Calculated properties

LAK on r²SCAN geometries run on low-density amorphous InGaZnO₄ (5.53 g/cm³), O atom (neighbours Zn at 1.89 Å (which has 4 O), In at 2.18 Å (5 O), In at 2.20 Å (5 O), In at 2.24 Å (6 O); 2.63 Å from the defect) at interstitial H (charge -1; as H on metal; nearest metals In at 1.8 Å, In at 2.3 Å, Ga at 3.2 Å, Zn at 3.5 Å and Ga at 3.5 Å) (remark: such values missed their lab check; a learned potential made the glass; usually not the lowest form at this charge) finished: quadrupole coupling C_Q of ¹⁷O = 0.97 MHz, field-gradient asymmetry η = 0.58